Simulation summary

compound, space group, system, functional, remark, result
CoZnGeO4, P4122, 300 K, r2SCAN+U, -, frequency ω at which the normalized cumulative κ_L of 100 nm grains reaches 50% 87 cm-1; frequency ω at which the normalized cumulative κ_L of 100 nm grains reaches 90% 202 cm-1
ordered CdTe0.75Se0.25, R3m, -, r2SCAN and r2SCAN+rVV10, signs depend on the cell's orientation, linear EO (Pockels) coefficient r33 6.20 pm/V; linear EO (Pockels) coefficient r22 3.99 pm/V; linear EO (Pockels) coefficient r13 -2.43 pm/V; linear EO (Pockels) coefficient r51 -2.36 pm/V
Be3Cd4Si3O12Te, P-43n, 600 K, r²SCAN, -, wavenumber below which vibrational modes carry 50% of the heat current 36 cm-1; wavenumber below which vibrational modes carry 90% of the heat current 244 cm-1
NbLuSr2O6, P21/c, -, r²SCAN, -, highest polar LO phonon frequency 712 cm-1
Fe2CeSi2, I4/mmm, -, r²SCAN, -, centroid of the Ce-projected phonon DOS 127 cm-1; centroid of the Fe-projected phonon DOS 187 cm-1; centroid of the Si-projected phonon DOS 301 cm-1
GaNbCo2, Fm-3m, -, PBEsol, -, ω_p for majority-spin electrons 2.9 eV; majority-spin DOS at E_F 0.23 per eV per atom; majority-spin electron–phonon coupling constant λ 0.27; spin-resolved λ_tr for the majority channel 0.30
B2 lead monosulfide, -, electron carriers, HSE06 + SOC, -, Seebeck coefficient at 300 K and a carrier concentration of 1e+18 cm⁻³ 40 μV K⁻¹; Seebeck coefficient at 300 K and a carrier concentration of 1e+19 cm⁻³ 40 μV K⁻¹; Seebeck coefficient at 300 K and a carrier concentration of 1e+20 cm⁻³ 40 μV K⁻¹; Seebeck coefficient at 300 K and a carrier concentration of 1e+21 cm⁻³ -11 μV K⁻¹
Ba4O3, P-43m, electron carriers, r2SCAN + SOC, "The undoped crystal's own electrons and holes change the coefficient by 10 μV/K or more up to 10¹⁸ per cm³ at 300 K, up to 10¹⁹ at 600 K and up to 10²⁰ at 900 K, and the second set's often at heavier doping and lower temperature too. Those values hang on the gap, and on giving electrons and holes the same relaxation time. r2SCAN usually makes a gap too narrow. HSE06 gives these bands a gap of 0.46 eV", Seebeck coefficient at 900 K and a carrier concentration of 1e+18 cm⁻³ -29 μV K⁻¹; Seebeck coefficient at 900 K and a carrier concentration of 1e+19 cm⁻³ -60 μV K⁻¹; Seebeck coefficient at 900 K and a carrier concentration of 1e+20 cm⁻³ -210 μV K⁻¹; Seebeck coefficient at 900 K and a carrier concentration of 1e+21 cm⁻³ -102 μV K⁻¹